InNi2Sn (#187) by GGA-PBEsol (remark: doubtful) -> energy of mixing from NiSn and NiIn in the P63/mmc structure -4.808 meV/atom
InNi6Sn5 (#155) by BEEF-vdW (remark: doubtful) -> energy of mixing from NiSn and NiIn in the P63/mmc structure -5.046 meV/atom